Computed values

1. La<sub>2</sub>PtSe [R-3m]: r²SCAN+SOC (remark: doubtful) Fermi velocity averaged over the Fermi surface 2.319 10⁵ m/s
2. Fe<sub>2</sub>GeSi [P4/mmm]: mTASK (remark: doubtful) Fermi velocity averaged over the Fermi surface 3.760 10⁵ m/s
3. Mg<sub>2</sub>AuSn [P4/mmm]: MS-B86bl Fermi velocity averaged over the Fermi surface 11.13 10⁵ m/s
4. Ti<sub>3</sub>Te [Pm-3m]: r²SCAN+SOC (remark: doubtful) Fermi velocity averaged over the Fermi surface 2.511 10⁵ m/s